Computed values

1. RhNiP (10-10) in P-62m, 20.4 Å film: optB88-vdW E_vac − E_F 5.04 eV
2. BeLa3CrS7 in P63: GAM (remark: not the ground state) largest atomic spin magnetic moment 3.163 μ_B
3. HfZrTiTe4Se2 in Cm: optPBE-vdW (remark: doubtful: it includes the strain energy of another functional's geometry) ΔE_mix vs. Cm HfZrTiTe6 and Cm HfZrTiSe6 -2.157 meV per atom
4. Zn4SnGeO8 in C2/m, neutral Zn vacancy (6-fold site), 28-atom cell, from the pure elements: r²SCAN+D3(BJ)-ATM formation enthalpy 5.97 eV